GGA-PBEsol predicts that Ca4Cu in Pm-3m has a density of states within about 0.2 eV of the Fermi level of 0.983 states/eV per atom, a shear modulus (Hill average) of 13.11 GPa, a Young's modulus (Hill average) of 33.20 GPa, an elastic constant C11 of 48.19 GPa, an elastic constant C12 of 11.41 GPa and an elastic constant C44 of 10.43 GPa.
rev-vdW-DF2 gives Nb3CN2 in Amm2 a density of states within about 0.2 eV of the Fermi level of 0.257 states/eV per atom.
r²SCAN gives Sn₃Ge₄C in P3m1 (uniaxial strain ∥ [0001]: +1%) (remark: doubtful) a density of states within about 0.2 eV of the Fermi level of 0.115 states/eV per atom.
HISS gives CaLa₂PtN in P4/mmm a density of states within about 0.2 eV of the Fermi level of 0.691 states/eV per atom.
OFR2 predicts that PdCoO₂ delafossite has a density of states within about 0.2 eV of the Fermi level of 0.163 states/eV per atom and a mean Fermi velocity of 5.202 10⁵ m/s.
r²SCAN predicts that Ca2AgPt3 in R-3m has a density of states within about 0.2 eV of the Fermi level of 0.499 states/eV per atom.
GGA-PBEsol predicts that Hf₂CuNi₃Al₂ in P4̄m2 has a density of states within about 0.2 eV of the Fermi level of 0.616 states/eV per atom, a shear modulus (Hill average) of 43.42 GPa, a Young's modulus (Hill average) of 119.9 GPa, an elastic constant C11 of 236.3 GPa, an elastic constant C12 of 126.9 GPa and an elastic constant C13 of 138.8 GPa.
r²SCAN predicts that CdPdAu6 in I4/mmm (at 2 GPa) (remark: doubtful) has a density of states within about 0.2 eV of the Fermi level of 0.287 states/eV per atom.
GGA-PBEsol gives HfIrSn in F4̄3m a density of states within about 0.2 eV of the Fermi level of 1.318 states/eV per atom, a mean Fermi velocity of 2.618 10⁵ m/s, a shear modulus (Hill average) of 47.44 GPa, a Young's modulus (Hill average) of 129.4 GPa, an elastic constant C11 of 232.3 GPa and an elastic constant C12 of 122.0 GPa.
HISS gives Cu₂In in Cmcm (external pressure of 4 GPa) a density of states within about 0.2 eV of the Fermi level of 0.169 states/eV per atom.
r²SCAN gives Ag2LaZn3 in P6/mmm a density of states within about 0.2 eV of the Fermi level of 0.486 states/eV per atom, a Drude plasma energy (mean over directions) of 5.070 eV, a Drude plasma energy (in the basal plane) of 4.978 eV, a Drude plasma energy (along c) of 5.249 eV, a resistivity times mean free path, ρλ (mean over directions) of 13.06 10⁻¹⁶ Ω m² and a resistivity times mean free path, ρλ (in the basal plane) of 12.90 10⁻¹⁶ Ω m².
HSE predicts that LaYAuZn in F-43m has a density of states within about 0.2 eV of the Fermi level of 0.609 states/eV per atom and a mean Fermi velocity of 5.118 10⁵ m/s.
HSE gives ZrCu₂Si₂ in I4/mmm a density of states within about 0.2 eV of the Fermi level of 0.204 states/eV per atom.
r2SCAN+D3(BJ) gives Nb4C2SeSTe2 in Cm a density of states within about 0.2 eV of the Fermi level of 0.161 states/eV per atom.
HSE gives W₃Ag in Pm3̄m a density of states within about 0.2 eV of the Fermi level of 0.423 states/eV per atom and a mean Fermi velocity of 7.809 10⁵ m/s.
PBEsol+SOC predicts that PrAuPb in P63mc has a density of states within about 0.2 eV of the Fermi level of 2.400 states/eV per atom, a largest spin moment on one atom of 1.974 μB and a largest orbital moment on one atom, in size of 1.856 μB.
LDA predicts that LaCoNiP₂ in I4̄m2 (+2% biaxial (001) strain at constant perpendicular cell length) has a density of states within about 0.2 eV of the Fermi level of 1.057 states/eV per atom, a spin polarisation near the Fermi level of -14.59 % and a largest spin moment on one atom of 0.374 μB.
rMS-RPBEl gives Ba₂TiTaO₆ in Fm3̄m a density of states within about 0.2 eV of the Fermi level of 0.234 states/eV per atom.
LAK gives HfRu₂P₂ in I4/mmm a density of states within about 0.2 eV of the Fermi level of 0.315 states/eV per atom.
r2SCAN+rVV10 predicts that NiCu₂ in I4/mmm has a density of states within about 0.2 eV of the Fermi level of 0.596 states/eV per atom and a mean Fermi velocity of 4.941 10⁵ m/s.
GGA-PBEsol predicts that Y₂CuZnP₂O₂ in P4̄m2 (constrained to the Y₂CuZnAs₂O₂ lattice) has a density of states within about 0.2 eV of the Fermi level of 0.208 states/eV per atom.
r²SCAN predicts that Ti₃Mo₂Rh in P4/mmm has a density of states within about 0.2 eV of the Fermi level of 0.936 states/eV per atom, a Drude plasma energy (mean over directions) of 5.578 eV, a Drude plasma energy (in the basal plane) of 6.187 eV, a Drude plasma energy (along c) of 4.099 eV, a resistivity times mean free path, ρλ (mean over directions) of 7.482 10⁻¹⁶ Ω m² and a resistivity times mean free path, ρλ (in the basal plane) of 6.023 10⁻¹⁶ Ω m².
LDA gives Pt₂AgAu in P2/m a density of states within about 0.2 eV of the Fermi level of 0.489 states/eV per atom, a mean Fermi velocity of 6.250 10⁵ m/s, a shear modulus (Hill average) of 64.41 GPa, a Young's modulus (Hill average) of 176.8 GPa, a Poisson's ratio (Hill average) of 0.372 and a longitudinal speed of sound in a polycrystal of 4.111 km/s.
r²SCAN gives VRuFe₄ in F4̄3m (remark: doubtful) a density of states within about 0.2 eV of the Fermi level of 1.122 states/eV per atom, a spin polarisation near the Fermi level of -70.73 % and a largest spin moment on one atom of 2.759 μB.